Computed values

formula; system; theory; net Bader charge of the reacting H atom at the saddle point [e]; net Bader charge of the reacting Sn atom at the saddle point [e]; net Bader charge of the reacting N atom at the saddle point [e]
hydroxylated monoclinic HfO2(-111), with 2.3 terminal OH, 2.3 bridging OH and 2.3 H2O per nm²; reaction O-H* + Sn(NMe2)4 → O-Sn(NMe2)3* + HNMe2 (first ligand exchange), 1.31 nm² cell; r2SCAN+rVV10; 0.57; 2.24; -1.18